With RPBE//rev-vdW-DF2, we obtain for the reaction SiI3CH3* → CH3* + SiI3* on Si-terminated TaSi2(10-12) (remark: not checked against measurements) a reaction energy relative to isolated adsorbed species, without coadsorbate interactions of -0.55 eV.
Calculations on the reaction Si-N + H2 → Si-H + H-N of one molecule with one Si-N bond in Si₂₈B₂₄N₅₄C₈H₁₀ model of amorphous SiBCN with 8 at.% hydrogen (at one 1.75 Å bond picked as typical, with the attacked Si bonded to 4 N, and the leaving N to 1 B and 2 Si at angles of 109° and 129° to the bond) with rev-vdW-DF2 on r2SCAN+rVV10 geometries (remark: the same calculation in r2SCAN+rVV10 missed its lab check on reaction energies; the glass is a bond-switching model; other bonds change too; this glass's gap and easiest reactions may be those of defects; the attacked bond doesn't fully break) yield a ΔrE relative to the infinitely separated molecule and glass, negative if exoergic of 1.95 eV.
With RPBE//rev-vdW-DF2, we obtain for acac ligand loss from AlH(acac)* to give AlH* and acac* on RhAl(110) with Al/Rh termination (acac: acetylacetonate) (remark: this method puts whole depositions too far uphill) a reaction energy relative to isolated adsorbed species, without coadsorbate interactions of 2.35 eV.
Calculations on the reaction Mo(N(CH3)2)2(NH3)* → Mo(N(CH3)2)2(NH2)* + H* on Mo/N-terminated β-Mo2N(001) with rev-vdW-DF2 (remark: this method puts whole depositions too far uphill) yield a reaction energy relative to isolated adsorbed species, without coadsorbate interactions of -0.21 eV.
With r2SCAN+rVV10//rev-vdW-DF2, we obtain for the reaction Ru(chd)(CO)3* + O* → Ru(CO)3* + cyclo[CH(O)CH2CH2CHCHCH]* on Ru(0001) (chd: 1,3-cyclohexadiene) (remark: this method puts whole depositions too far uphill) a reaction energy relative to isolated adsorbed species, without coadsorbate interactions of 0.35 eV.
With RPBE//rev-vdW-DF2, we obtain for the dissociation of adsorbed HCHO into adsorbed HCO and H on CH-precovered Ir(111) (3.9 CH per nm²) (1.03 nm² cell) (remark: not checked against measurements) a reaction energy relative to isolated adsorbed species, without coadsorbate interactions of -0.56 eV.
Calculations on the reaction Cl* + Si2H6 → H* + SiH2(SiH3)Cl on Si0.5Ge0.5(100)-(2×1), with one Cl on each dimer atom (1.22 nm² cell) with rev-vdW-DF2//r2SCAN+rVV10 (remark: not checked against measurements; one random arrangement of the alloy) yield a final-state energy with products adsorbed, relative to reactants at infinite separation of -0.15 eV, a ΔE, separated reactants → separated products of 0.00 eV and an energy cost of desorbing the volatile by-product of 0.15 eV.
Calculations on the reaction Rh(CO)4* → Rh(CO)3* + CO* on Rh(111) precovered with 4.0 CO per nm² (1.01 nm² cell) with rev-vdW-DF2 (remark: this method puts whole depositions too far uphill; a ligand is bound by another atom than usual) yield a reaction energy relative to isolated adsorbed species, without coadsorbate interactions of -0.50 eV.
With RPBE//rev-vdW-DF2, we obtain for the reaction MoCp2* + H* → Mo(Cp)* + CpH* on Mo(111) (remark: this method puts whole depositions too far uphill) a reaction energy relative to isolated adsorbed species, without coadsorbate interactions of -0.44 eV.
Calculations on the splitting of Al(C₂H₅)(CH₃O)* into Al(CH₃O)* and C₂H₅* on the Al₃Ta(110) surface with aluminum as the outermost layer with optB88-vdW//rev-vdW-DF2 (remark: this method puts whole depositions too far uphill) yield a reaction energy relative to isolated adsorbed species, without coadsorbate interactions of 0.83 eV.
With RPBE//rev-vdW-DF2, we obtain for the reaction Hf(N(CH3)2)(NH3)* → Hf(N(CH3)2)(NH2)* + H* on Hf/N-terminated HfN(100) (remark: this method puts whole depositions too far uphill; the program warned about an electronic state) a reaction energy relative to isolated adsorbed species, without coadsorbate interactions of -1.62 eV.
Calculations on CH₃CH(CH₂)CH₃ transfer from adsorbed Al(CH₃CH(CH₂)CH₃)2Cl to the Al-terminated RuAl(100) surface to leave adsorbed Al(CH₃CH(CH₂)CH₃)Cl with r2SCAN+rVV10//rev-vdW-DF2 (remark: this method puts whole depositions too far uphill) yield a reaction energy relative to isolated adsorbed species, without coadsorbate interactions of 0.51 eV.
Calculations on the reaction Ni(dmap)2* + H* → Ni(dmap)* + Hdmap* on Si-terminated NiSi2(111) (Hdmap: 1-dimethylamino-2-propanol, dmap: 1-dimethylamino-2-propoxide) with r2SCAN+rVV10//rev-vdW-DF2 (remark: this method puts whole depositions too far uphill) yield a reaction energy relative to isolated adsorbed species, without coadsorbate interactions of -2.30 eV.
Calculations on the etch step HCl(g) → Cl (on 3 Ti) + H (on 3 Ti) (HCl breaking its H-Cl bond) on pristine Ti(0001) surface (1.19 nm² cell) with rev-vdW-DF2//r2SCAN+rVV10 (remark: not checked against measurements; its electronic state is in doubt; r2SCAN+rVV10's magnetism here may be an artefact) yield a reaction energy from the separated reactants to the product of -3.97 eV.
Calculations on the reaction O-H* + Hf(NEtMe)4 → O-Hf(NEtMe)3* + HNEtMe (Hf(NEtMe)4 = tetrakis(ethylmethylamido)hafnium) at a full inhibitor layer of butanethiol (bound by BuSH + OH* → C4H9S* + H2O; 3.3 per nm²) on non-crystalline HfO₂ with 6.7 surface OH groups per square nanometer (1.19 nm² cell) with rev-vdW-DF2//r2SCAN+rVV10 (remark: not checked against measurements; a surface atom is drawn up, over an unknown barrier; one patch of a glass that a learned potential made) yield a final-state energy with products adsorbed, relative to reactants at infinite separation of -0.31 eV.
Calculations on the reaction O-[C3H9Si]* + Ru(EtCp)2 → O-Ru(EtCp)* + [C3H9Si]EtCp (Ru(EtCp)2 = bis(ethylcyclopentadienyl)ruthenium) at a full inhibitor layer of (dimethylamino)trimethylsilane (bound by SiMe3(NMe2) + H* → SiC3H9* + C2H7N; 2.8 per nm²), less one molecule per cell, on non-crystalline SiO₂ with 4.1 surface OH groups per square nanometer (1.45 nm² cell) with rev-vdW-DF2//r2SCAN+rVV10 (remark: not checked against measurements; one patch of a glass that a learned potential made; the slab has a lower form) yield a final-state energy with products adsorbed, relative to reactants at infinite separation of 2.85 eV.
Calculations on the reaction Al-O + HBr → Al-Br + H-O of one molecule with one Al-O bond in amorphous Al2O3 (at one 1.88 Å bond picked for a low transition state, with the attacked Al bonded to 5 O, and the leaving O to 3 Al at angles of 94° and 131° to the bond) with PBE0-D3(BJ) on r2SCAN+rVV10 geometries (remark: the same calculation in r2SCAN+rVV10 missed its lab check on reaction energies; a learned potential made the glass; other bonds change too; the search is unsure in glasses with a metal; the molecule falls apart with no barrier; the attacked bond doesn't fully break) yield a ΔrE relative to the infinitely separated molecule and glass, negative if exoergic of -0.35 eV.
With ωB97M-V//r2SCAN+rVV10 with a CCSD(T) cluster correction, we obtain for the reaction N-H* + Si2Cl6 → N-Si(SiCl3)Cl2* + HCl (first ligand exchange; SiCl3 = trichlorosilyl) on β-Si3N4(0001) with 6.0 NH2 and 6.0 NH per nm² (1.50 nm² cell) (remark: not checked against measurements; other bonds change too) an energy of reaction between isolated reactants and isolated products of -0.46 eV, an energy of reaction from isolated reactants to adsorbed products, before any product desorbs of -1.17 eV and an energy needed to release the adsorbed product into the gas phase of 0.72 eV.
With rev-vdW-DF2, we obtain for the reaction SiHI3* → SiHI2* + I* on Ni/Si-terminated NiSi(111) (remark: not checked against measurements) a reaction energy relative to isolated adsorbed species, without coadsorbate interactions of -1.64 eV.
With rev-vdW-DF2//r2SCAN+rVV10, we obtain for the reaction H* + H* → H2(g) (recombinative desorption) at neighbouring atoms of two dimers in one row (Si-H and Si-H) on otherwise clean Si₀.₂₅Ge₀.₇₅(001)-2×1 (2.51 nm² cell) (remark: not checked against measurements; one random arrangement of the alloy) a ΔE_rxn (separated products) of 1.51 eV, a ΔEr to the adsorbed product state, prior to desorption of 1.45 eV and an energy needed to release the adsorbed product into the gas phase of 0.06 eV.
With r2SCAN on r2SCAN+rVV10 geometries, we obtain for the reaction Si-N + H2 → Si-H + H-N of one molecule with one Si-N bond in hydrogenated amorphous silicon carbonitride (a-SiCN:H, 39 at.% H, Si₃₆N₂₂C₂₈H₅₄ cell) (at one 1.77 Å bond picked as typical, with the attacked Si bonded to 1 N and 3 C, and the leaving N to 3 Si at angles of 113° and 119° to the bond) (remark: the same calculation in r2SCAN+rVV10 missed its lab check on reaction energies; the glass is a bond-switching model) a ΔrE relative to the infinitely separated molecule and glass, negative if exoergic of 1.30 eV.
With PBE0-D3(BJ) on r2SCAN+rVV10 geometries, we obtain for the reaction Si-CH3 + HF → Si-F + CH4 of one molecule with one Si-CH3 bond in amorphous carbon-doped silicon oxide (SiCOH) with a methyl/Si molar ratio of unity (represented by Si₂₂C₂₂O₃₃H₆₆) (mean over 3 typical bonds) (remark: the same calculation in r2SCAN+rVV10 missed its lab check on reaction energies; the glass is a bond-switching model) an E(reacted glass) + E(gas-phase by-product) − E(pristine glass) − E(gas-phase reactant) of -1.44 eV.
Calculations on the reaction Pt(cyclo[CH2CH2CHCHCH2CHCHCH])(CH3)2* → Pt(CH3)2* + cyclo[CH2CH2CHCHCH2CHCHCH]* on Si-terminated PtSi(011) (axes b < a < c) with optB88-vdW//rev-vdW-DF2 (remark: this method puts whole depositions too far uphill; a pose with a barely broken bond is lower; the surface itself rearranges) yield a reaction energy relative to isolated adsorbed species, without coadsorbate interactions of -0.80 eV.
With PBE0-D3(BJ) on r2SCAN+rVV10 geometries, we obtain for the reaction P=O + HF → P(F)-OH of one molecule with one P=O bond in Si₃₂P₄O₇₄ supercell representing PSG with Si/P = 8 (at one 1.45 Å bond picked as typical, with the attacked P bonded to O at 1.45, O at 1.57, O at 1.57 and O at 1.58 Å, and the double bond's O to 1 P) (remark: the same calculation in r2SCAN+rVV10 missed its lab check on reaction energies; the glass is a bond-switching model) a ΔrE relative to the infinitely separated molecule and glass, negative if exoergic of 0.12 eV.